First-principles data

Within r2SCAN+rVV10, a surface O atom (bonded to H and Hf, and to Hf of the adsorbate; accepting an H bond from O; 0.3 Å below the adsorbate-free surface's top heavy atom) beside intact adsorbed Hf(NEtMe)4 on hydroxylated (-111) surface of monoclinic HfO2 (2.3 terminal OH/nm², 2.3 bridging OH/nm², 2.3 H2O/nm²) (adsorbed at a surface density of 0.76 × 10¹⁴ per cm²) (remark: at best metastable, as a reacted form is lower; a bond of the surface opens) is found to have a bond length d(O-H) of 0.97 Å, a bond length d(O-Hf) of 2.18 Å, a r(O_surf–Hf_ads) of 2.37 Å and a H···acceptor distance of the hydrogen bond accepted from O of 1.66 Å.
Within HSE06//r2SCAN+rVV10, the reaction HBr(g) → HBr(surface, split or whole) on pristine GaAs(110) after adsorption of 4.4 HBr/nm² (1.35 nm^2 surface supercell) (remark: r2SCAN+rVV10 missed its lab check on metals) is found to have a coverage-averaged reaction energy, 0 → this coverage of -1.35 eV and a mean energy of reaction for raising the coverage from 2.2 per nm² to this value of -1.41 eV.
the bond-breaking step CH3OH* → CH3O* + hydrogen adatom on molybdenum (110) with a preadsorbed PF3 density of 3.6 nm⁻² (cell cross-section 1.12 nm^2) was studied in RPBE//rev-vdW-DF2 (remark: not checked against measurements), where its surface reaction energy ΔE, each adsorbate in its own cell equals -1.23 eV.
An O atom (neighbours Ga at 1.85 Å (which has 5 O), Zn at 1.89 Å (4 O), Ga at 1.90 Å (5 O); 3.61 Å from the defect) at interstitial H (charge -1; as H on metal; nearest metals Zn at 1.7 Å, Ga at 1.7 Å, Zn at 2.7 Å, Zn at 3.0 Å and Zn at 3.1 Å) in amorphous Ga-Zn mixed oxide with a molar Ga-to-Zn ratio of 1:2 was studied in r²SCAN (remark: such values missed their lab check; a learned potential made the glass; usually not the lowest form at this charge), where its ¹⁷O quadrupole coupling constant (C_Q) equals 3.85 MHz and its η (EFG) equals 0.70.
Within DD-r2SCAN, the Ru_Ge defect in tetragonal germanium oxide (spin-polarized, total moment 2 μB at charge state 0 and 1 μB at charge state -1) is found to have a mass-weighted structural difference ΔQ = (Σ m_i ΔR_i²)^½ between charge states 0 and -1 of 0.81 amu^½ Å and a maximum atomic displacement between charge states 0 and -1 of 0.05 Å.
Within r2SCAN+rVV10, the reaction Zr-O + NH3 → Zr-NH2 + H-O of one molecule with one Zr-O bond in a-ZrSiO4 (one representative scissile bond (2.24 Å), attacked Zr centre bound to 6 O, leaving-group O bound to 1 Si and 2 Zr at 106° and 129° to the scissile bond) (remark: a learned potential made the glass; other bonds change too) is found to have a change in zero-point energy on forming the prereaction complex from the gas-phase molecule and the empty glass of 0.11 eV.
Within r2SCAN+rVV10, the ligand transfer F* + SnCl4 → Cl* + SnFCl3, which hands Cl to a top Al atom (originally bonded to 2 O and 2 F) on fluorinated α-Al2O3(0001), θ(F) = 10.2 nm⁻² (1.37 nm^2 surface supercell) (remark: the starting site has a lower form) is found to have a change in zero-point energy on adsorption, before reaction of 0.02 eV and a zero-point correction to ΔE_r, non-interacting reactants to non-interacting products of -0.01 eV.
The Zr_Si-O_i associate in alpha-quartz silicon dioxide (space group P3_221) (charge -1, spin 1/2, about C1 symmetry, nucleus: O with 1 Si at 1.79 Å, 1 O at 2.04 Å and 1 Zr at 2.06 Å, part of the defect and with the most spin) was studied in PBEsol on HSE06 geometries, where its ¹⁷O Fermi contact term equals -18.4 MHz, its ¹⁷O dipolar hyperfine coupling T (A∥ = a_iso + 2T) equals -86.9 MHz, its C_Q(¹⁷O) equals -7.22 MHz and its ∫(ρ↑ − ρ↓) dV over the atom's Voronoi cell equals 0.541 electrons.
Within RPBE on rescaled r2SCAN geometries, decohesion at a (0001) layer of tin atoms substituting for ruthenium in Ru (ruthenium metal) (space group P6_3/mmc) (3.95 Sn atoms/nm² (1 per 4 primitive surface cells), charge-neutral supercell, cleaved between atomic layers 2.13 Å apart) (remark: the same calculation in r2SCAN missed its lab check) is found to have a change in relaxed work of separation per Sn atom (bulk-to-surface segregation energy, negative if embrittling) of -2.15 eV and a relative change in relaxed work of separation with respect to the pure crystal of -27.3 %.
A C atom (bonded to 3 H and C; one of 3 alike) of intact adsorbed tBuNHNH2 on bare Cu(111) surface (adsorbed at a surface density of 1.14 × 10¹⁴ per cm²) was studied in r2SCAN+rVV10, where its bond length d(C-H) equals 1.09 Å, its d_C-C equals 1.52 Å and its vertical position with respect to the top non-H surface atom prior to adsorption equals 3.5 Å.
Within B3LYP-D4/C-PCM, the first transition state in the aqueous cleavage of the Si-H bond of Si(SiH3)3-H (a cluster model of silicon) by F⁻ (4 further explicit waters, etchant at 1 mol/L, associative path; at this point: Si-F forms) is found to have a Si-H bond distance (bond to the leaving group) of 1.487 Å, a magnitude of the imaginary wavenumber of 75 1/cm, a forming Si–F bond distance of 2.098 Å and an angle θ between the incipient bond and the bond to the leaving group (LG) of 82 °.
One iodine atom captured by a single vacancy in Pd (palladium) (space group Fm-3m) (iodine with 12 Pd in its first coordination shell) was studied in r²SCAN (remark: not checked against measurements; run without spin, though r2SCAN would give the crystal moments; the small cell strains the interstitial, raising its energy), where its vacancy trapping energy of interstitial iodine neglecting zero-point energy (positive when trapping is favorable) equals 4.81 eV and its binding energy E_b between the vacancy and the I interstitial (zero-point vibrations included, positive if binding is favourable) equals 4.83 eV.